| Formula | Space group | Method | Average altermagnetic spin splitting (HSE06) [eV] |
|---|---|---|---|
| K$_6$MnS$_4$ | P6$_3$mc, no. 186 | a test of r²SCAN+rVV10's magnetic order (no splitting calculated) | 0.000 |